Compound	Space group	Case	Method	Remark	Result
L11 PtCu	R-3m	-	r²SCAN	-	basal-plane ρλ 6.788 10⁻¹⁶ Ω m²; ρ × λ parallel to the c axis 15.48 10⁻¹⁶ Ω m²
monoclinic Rb2SnF2Cl4	C2/m	at the lattice parameters of Rb2GeF2Cl4	HSE06	-	nearest-neighbor distance averaged over all atoms 2.372 Å; ⟨d⟩ from the Sn site to its 2 NNs 1.976 Å
orthorhombic Ba2Pt2SnSbGe4	Amm2	-	WC	doubtful: the average over energy may be far from the value at the Fermi level itself, and can even change the other way	density of states within about 0.4 eV of the Fermi energy 0.336 states/eV per atom
orthorhombic ZnCdCu4O6	Pmm2	-	SevenNet-l3i5 (machine-learned potential)	without LO-TO splitting	highest phonon wavenumber at q = 0 (without LO–TO splitting) 522 cm-1
monoclinic ordered Sn0.2Si0.4Ge0.4	Cm	-	HSE06	-	calculated Eg^dir 1.030 eV
monoclinic BaSr4N2Se2	C2/m	-	PBEsol0	-	bulk elastic modulus 49 GPa
monoclinic BaSrCa2S8	P2	-	r2SCAN+rVV10	-	average electron effective mass 0.69 m₀
TaRuCoZn	F-43m	-	PBEsol	without LO-TO splitting	highest phonon wavenumber at q = 0 (without LO–TO splitting) 238 cm-1
orthorhombic LiGaSeS	I2_12_12_1	-	HSEsol	-	calculated energy gap 3.69 eV
CdSiP2	I-42d	+3.6% uniaxial strain along [110]	PBEsol	doubtful	total (electronic + ionic) dielectric constant 13.8
tetragonal WSiO4	I4_1md	at the lattice parameters of RuWO4	r²SCAN	-	density of states within about 0.4 eV of the Fermi energy 0.595 states/eV per atom
tetragonal W2Nb2Ge3Si5	P4mm	-	LDA	-	ΔHf -0.36 eV/atom
hexagonal Zr2S	P6_3/mmc	-	LDA	-	wavenumber of the lowest-lying optical phonon at the Brillouin zone centre (negative if imaginary) 76.67 cm-1
TaCo	Cmcm	-	HSE06	-	calculated energy gap 0.00 eV
tetragonal W4Ru	I4/mmm	-	r²SCAN	-	ρ × λ parallel to the c axis 7.057 10⁻¹⁶ Ω m²
rhombohedral K3Ag3Sb2	R-3m	-	PBEsol	-	V/N 29.9 Å3/atom
rhombohedral TaS2H	R3m	-	LDA	-	V/N 14.3 Å3/atom
Cd5Se4Te	R-3m	-	PET-MAD-S 1.6 (machine-learned potential)	-	wavenumber of the lowest-lying optical phonon at the Brillouin zone centre (negative if imaginary) 36.83 cm-1
orthorhombic FePdNi2B2	Fmm2	-	WC	not the ground state	magnetic moment per atom 0.36 μB/atom
LuO3	Cmcm	+2% biaxial strain in the (001) plane	r²SCAN	-	maximum first-shell bond length around lutetium 2.199 Å; lattice strain perpendicular to the (001) planes -1.396 %
cubic ZnHfF6	Fm-3m	-	r²SCAN	-	ΔHf -3.56 eV/atom
cubic MnIn	Pm-3m	-	HSE06	not the ground state; without LO-TO splitting	highest phonon wavenumber at q = 0 (without LO–TO splitting) 144 cm-1
rhombohedral GaAlB3N5	R3m	-	r2SCAN+D4	-	wavenumber of the lowest-lying optical phonon at the Brillouin zone centre (negative if imaginary) 131.1 cm-1; average high-frequency dielectric constant 4.780; direction-averaged n(0) 2.186; refractive index difference ne − no -0.001
cubic MgZnIn2F6	Fm-3m	-	HSE06	-	V/N 14.1 Å3/atom
RbSrBiBr6	P312	-	PET-OMAD-S (machine-learned potential)	-	V/N 40.5 Å3/atom
trigonal PdAgCu	P3m1	-	EAM (force field)	-	stiffness matrix element C44 33.12 GPa; Poisson's ratio (Hill) 0.375; polycrystalline longitudinal sound velocity 4.295 km s⁻¹; transverse sound velocity vt of the polycrystalline aggregate 1.923 km s⁻¹; Debye temperature ΘD from the average sound velocity 263.3 K
HP3-SiS2	-	+0.8% equibiaxial strain in (100)	r²SCAN	-	calculated Eg^dir 3.736 eV
orthorhombic Sc2ZnAl	Pmma	-	r²SCAN	-	ΔHf -0.46 eV/atom
tetragonal MnRh2Al3	P4/mmm	-1.5% equibiaxial strain in (001)	PBEsol	-	wavenumber of the lowest-lying optical phonon at the Brillouin zone centre (negative if imaginary) 126.6 cm-1
tetragonal MgBeSn2As4	I-4	-	r²SCAN	-	volumetric mass density 4.770 g cm⁻³; nearest-neighbor distance averaged over all atoms 2.415 Å; a 5.809 Å; unit cell dimension c 11.77 Å; ⟨d⟩ from the Sn site to its 4 NNs 2.629 Å
tetragonal Hf2TaWSi2	P-4m2	-	rev-vdW-DF2	-	density of states within about 0.4 eV of the Fermi energy 0.396 states/eV per atom
hexagonal LaAgSb	P6_3/mmc	-	MACE-MPA-0 (machine-learned potential)	-	GH 24.66 GPa; isotropic Young's modulus in the Voigt–Reuss–Hill (VRH) scheme 64.97 GPa; Poisson's ratio (Hill) 0.318; polycrystalline longitudinal sound velocity 3.482 km s⁻¹; transverse sound velocity vt of the polycrystalline aggregate 1.801 km s⁻¹; Debye temperature ΘD from the average sound velocity 200.5 K